Computed values

Formula	Case	Functional	Remark	Result
process HF + SnH3(GeH3) → GeH3F + SnH4 in the aqueous phase	undissociated molecules at 1 mol/L in pure water, no explicit solvent	LC-ωPBE-D3(BJ)/SMD//B3LYP-D4	checked against only a few measurements; the continuum hydrates HF too weakly	free energy of reaction ΔG_r (T = 25 °C) -12.1 kJ/mol
process H2O + Si(OH)(GeH3)2(SiH3) → Si(OH)2(GeH3)2 + SiH4 in the aqueous phase	undissociated molecules at 1 mol/L in pure water, no explicit solvent	r2SCAN-D4/SMD//B3LYP-D4	checked against only a few measurements	free energy of reaction ΔG_r (T = 25 °C) -93.8 kJ/mol
the aqueous reaction H2O + Ge(OH)3(GeH3) → GeH4 + Ge(OH)4	undissociated molecules at 1 mol/L in pure water, no explicit solvent	r2SCAN-D4/SMD//B3LYP-D4	checked against only a few measurements	free energy of reaction ΔG_r (T = 25 °C) -10.1 kJ/mol
aqueous reaction H3PO4 + H6O10Si6 (SMILES O[Si]12O[SiH]3O[SiH]4O[SiH](O3)O[SiH](O[SiH](O4)O1)O2) → H9O14PSi6 (SMILES O=P(O)(O)O[Si]1(O)O[SiH]2O[SiH]3O[SiH](O)O[SiH](O3)O[SiH](O2)O1)	undissociated molecules at 1 mol/L in pure water, no explicit solvent	ωB97M-V/C-PCM//B3LYP-D4	checked against only a few measurements	free energy of reaction ΔG_r (T = 25 °C) 26.4 kJ/mol
process Br2 + Te(GeH3)(GeH2OH) → TeBr(GeH3) + GeH2Br(OH) in the aqueous phase	undissociated molecules at 1 mol/L in pure water, no explicit solvent	DLPNO-CCSD(T)/CBS//B3LYP-D4 plus ωB97M-V/SMD solvation	checked against only a few measurements	free energy of reaction ΔG_r (T = 25 °C) -145.9 kJ/mol
process H3PO4 + SiH3(NHSiH3) → SiH3(NH2) + P(O)(OH)2(OSiH3) in the aqueous phase	undissociated molecules at 1 mol/L in pure water, no explicit solvent	ωB97M-V/SMD//B3LYP-D4	checked against only a few measurements	free energy of reaction ΔG_r (T = 25 °C) -27.4 kJ/mol; ΔE_rxn (electronic) -29.9 kJ/mol
process HF + Si(GeH3)3(SiH2OH) → SiH2F(OH) + SiH(GeH3)3 in the aqueous phase	undissociated molecules at 1 mol/L in pure water, no explicit solvent	LC-ωPBE-D3(BJ)/SMD//B3LYP-D4	checked against only a few measurements; the continuum hydrates HF too weakly	free energy of reaction ΔG_r (T = 25 °C) -120.0 kJ/mol
process H2O + Si(OH)3(SiH3) → Si(OH)4 + SiH4 in the aqueous phase	undissociated molecules at 1 mol/L in pure water, no explicit solvent	PBE0-D3(BJ)/SMD//B3LYP-D4	checked against only a few measurements	free energy of reaction ΔG_r (T = 25 °C) -109.9 kJ/mol
process CH3C(O)OOH + SiH(OH)(PH2)(SiH3) → CH3COOH + Si(OH)2(PH2)(SiH3) in the aqueous phase	undissociated molecules at 1 mol/L in pure water, no explicit solvent	PBE0-D3(BJ)/SMD//B3LYP-D4	checked against only a few measurements	free energy of reaction ΔG_r (T = 25 °C) -430.6 kJ/mol
process HCl + Si(OH)3(NHSiH3) → SiH3(NH2) + SiCl(OH)3 in the aqueous phase	undissociated molecules at 1 mol/L in pure water, no explicit solvent	r2SCAN-D4/SMD//B3LYP-D4	checked against only a few measurements	free energy of reaction ΔG_r (T = 25 °C) -31.1 kJ/mol
the aqueous reaction Si(CH3)3(OSi(CH3)2(OSi(CH3)3)) + H2O → Si(OH)(CH3)3 + Si(CH3)3(OSi(OH)(CH3)2)	undissociated molecules at 1 mol/L in pure water, no explicit solvent	LC-ωPBE-D3(BJ)/SMD//B3LYP-D4	checked against only a few measurements	free energy of reaction ΔG_r (T = 25 °C) 10.5 kJ/mol
solution-phase reaction H3PO4 + Si(OH)(OSiH3)(NHSiH3)2 → SiH3(NH2) + Si(OH)(OSiH3)(NHSiH3)(OP(O)(OH)2) with water as the solvent	undissociated molecules at 1 mol/L in pure water, no explicit solvent	r2SCAN-D4/SMD//B3LYP-D4	checked against only a few measurements	free energy of reaction ΔG_r (T = 25 °C) -32.7 kJ/mol
aqueous reaction CH3C(O)OOH + H14F2Si10 (SMILES F[Si]1(F)[SiH]2[SiH2][SiH]3[SiH2][SiH]([SiH2]2)[SiH2][SiH]1[SiH2]3) → CH3COOH + H14F2OSi10 (SMILES F[Si]1(F)O[SiH]2[SiH2][SiH]3[SiH2][SiH]([SiH2]2)[SiH2][SiH]1[SiH2]3)	undissociated molecules at 1 mol/L in pure water, no explicit solvent	ωB97M-V/SMD//B3LYP-D4	checked against only a few measurements	free energy of reaction ΔG_r (T = 25 °C) -522.3 kJ/mol; ΔE_rxn (electronic) -530.0 kJ/mol
process H2O + Si(OSiH3)3(NHSiH3) → SiH3(NH2) + Si(OH)(OSiH3)3 in the aqueous phase	undissociated molecules at 1 mol/L in pure water, no explicit solvent	PBE0-D3(BJ)/SMD//B3LYP-D4	checked against only a few measurements	free energy of reaction ΔG_r (T = 25 °C) -31.2 kJ/mol
aqueous H2O + Hf(OH)3(OHfF(OH)2) reaction that gives HfF(OH)3 + Hf(OH)4	undissociated molecules at 1 mol/L in pure water, no explicit solvent	r2SCAN-D4/SMD//B3LYP-D4	checked against only a few measurements	free energy of reaction ΔG_r (T = 25 °C) 5.7 kJ/mol
process SiF(NHSiH3)3 + H2O2 → SiH3(NH2) + SiF(OOH)(NHSiH3)2 in the aqueous phase	undissociated molecules at 1 mol/L in pure water, no explicit solvent	DLPNO-CCSD(T)/CBS//B3LYP-D4 plus ωB97M-V/SMD solvation	checked against only a few measurements	free energy of reaction ΔG_r (T = 25 °C) -10.8 kJ/mol
process H2O2 + GeH(GeH3)(SiH3)2 → H2O + GeH(SiH3)2(OGeH3) in the aqueous phase	undissociated molecules at 1 mol/L in pure water, no explicit solvent	ωB97M-V/C-PCM//B3LYP-D4	checked against only a few measurements	free energy of reaction ΔG_r (T = 25 °C) -324.7 kJ/mol
process H2O2 + Si(SiH3)(OSiH3)3 → H2O + Si(OSiH3)4 in the aqueous phase	undissociated molecules at 1 mol/L in pure water, no explicit solvent	ωB97M-V/SMD//B3LYP-D4	checked against only a few measurements	free energy of reaction ΔG_r (T = 25 °C) -545.4 kJ/mol; ΔE_rxn (electronic) -561.2 kJ/mol
the aqueous reaction H2O + Ge(OH)(GeH3)(SiH3)2 → GeH4 + Ge(OH)2(SiH3)2	undissociated molecules at 1 mol/L in pure water, no explicit solvent	ωB97M-V/C-PCM//B3LYP-D4	checked against only a few measurements	free energy of reaction ΔG_r (T = 25 °C) -11.4 kJ/mol
process H2O2 + SiH(OH)(SiH3)(SnH3) → H2O + Si(OH)2(SiH3)(SnH3) in the aqueous phase	undissociated molecules at 1 mol/L in pure water, no explicit solvent	ωB97M-V/C-PCM//B3LYP-D4	checked against only a few measurements	free energy of reaction ΔG_r (T = 25 °C) -429.3 kJ/mol
reaction H3PO4 + Ga(OH)2(PH2)(H2O) → P(O)(OH)2(OGa(OH)2(H2O)) + PH3 in aqueous solution	undissociated molecules at 1 mol/L in pure water, no explicit solvent	PBE0-D3(BJ)/SMD//B3LYP-D4	checked against only a few measurements	free energy of reaction ΔG_r (T = 25 °C) -47.9 kJ/mol
process H2O2 + GeHF(GeH3)2 → H2O + GeHF(GeH3)(OGeH3) in the aqueous phase	undissociated molecules at 1 mol/L in pure water, no explicit solvent	r2SCAN-D4/SMD//B3LYP-D4	checked against only a few measurements	free energy of reaction ΔG_r (T = 25 °C) -361.3 kJ/mol
aqueous HF + Si(OH)3(OAl(OH)2(H2O)) reaction that gives Si(OH)4 + AlF(OH)2(H2O)	undissociated molecules at 1 mol/L in pure water, no explicit solvent	ωB97M-V/C-PCM//B3LYP-D4	checked against only a few measurements	free energy of reaction ΔG_r (T = 25 °C) -31.5 kJ/mol
aqueous reaction HF + H14N6Si4 (SMILES N[Si]1(N)N[SiH2]N[SiH2]N[SiH2]N1) → SiF(NH2)2(NHSiH2NHSiH2NHSiH2NH2)	undissociated molecules at 1 mol/L in pure water, no explicit solvent	r2SCAN-D4/SMD//B3LYP-D4	checked against only a few measurements; the continuum hydrates HF too weakly	free energy of reaction ΔG_r (T = 25 °C) -62.8 kJ/mol
solution-phase reaction SiF(OSiH3)3 + H3PO4 → HF + Si(OSiH3)3(OP(O)(OH)2) with water as the solvent	undissociated molecules at 1 mol/L in pure water, no explicit solvent	ωB97M-V/C-PCM//B3LYP-D4	checked against only a few measurements	free energy of reaction ΔG_r (T = 25 °C) 41.1 kJ/mol
process HCl + Si(OH)3(SiH3) → SiCl(OH)3 + SiH4 in the aqueous phase	undissociated molecules at 1 mol/L in pure water, no explicit solvent	ωB97M-V/C-PCM//B3LYP-D4	checked against only a few measurements	free energy of reaction ΔG_r (T = 25 °C) -118.4 kJ/mol
HF + Si(OSiH3)3(OP(O)(OH)2) → SiF(OSiH3)2(OP(O)(OH)2) + SiH3(OH) (in aqueous solution)	undissociated molecules at 1 mol/L in pure water, no explicit solvent	ωB97M-V/C-PCM//B3LYP-D4	checked against only a few measurements	free energy of reaction ΔG_r (T = 25 °C) -20.6 kJ/mol
aqueous substitution reaction between H3PO4 and Si(OH)3(OAl(OH)2(H2O)) yielding Si(OH)3(OP(O)(OH)2) and Al(OH)3(H2O)	undissociated molecules at 1 mol/L in pure water, no explicit solvent	r2SCAN-D4/SMD//B3LYP-D4	checked against only a few measurements	free energy of reaction ΔG_r (T = 25 °C) 26.0 kJ/mol
process HF + Si(OH)(GeH3)(SiH3)2 → SiF(OH)(SiH3)2 + GeH4 in the aqueous phase	undissociated molecules at 1 mol/L in pure water, no explicit solvent	r2SCAN-D4/SMD//B3LYP-D4	checked against only a few measurements; the continuum hydrates HF too weakly	free energy of reaction ΔG_r (T = 25 °C) -113.0 kJ/mol
process H2O2 + SiH3(GeH3) → H2O + SiH3(OGeH3) in the aqueous phase	undissociated molecules at 1 mol/L in pure water, no explicit solvent	r2SCAN-D4/SMD//B3LYP-D4	checked against only a few measurements	free energy of reaction ΔG_r (T = 25 °C) -416.5 kJ/mol
process HF + GeHF2(SiH3) → GeHF3 + SiH4 in the aqueous phase	undissociated molecules at 1 mol/L in pure water, no explicit solvent	DLPNO-CCSD(T)/CBS//B3LYP-D4 plus ωB97M-V/SMD solvation	checked against only a few measurements; the continuum hydrates HF too weakly	free energy of reaction ΔG_r (T = 25 °C) -40.5 kJ/mol
aqueous NH3 + Ta(O)(OH)2(OTa(O)(OH)2) reaction that gives Ta(O)(OH)2(NH2) + Ta(O)(OH)3	undissociated molecules at 1 mol/L in pure water, no explicit solvent	PBE0-D3(BJ)/SMD//B3LYP-D4	checked against only a few measurements	free energy of reaction ΔG_r (T = 25 °C) 58.4 kJ/mol